First-principles data

Calculations on B in an interstitial position in antimonselite (antimony triselenide) with r²SCAN+rVV10 yield a Q_Bader(B), q = +3 of 0.81 e, a Q_Bader(B), q = +1 of 0.51 e and a Q_Bader(B), q = -1 of 0.51 e. Calculations on interstitial B in InAl3P4 (space group P-43m) (an ordered alloy) with r²SCAN yield a Q_Bader(B), q = +3 of 0.47 e, a Q_Bader(B), q = +2 of 0.19 e, a Q_Bader(B), q = +1 of -0.27 e, a Q_Bader(B), q = 0 of -0.27 e and a Q_Bader(B), q = -1 of -0.53 e.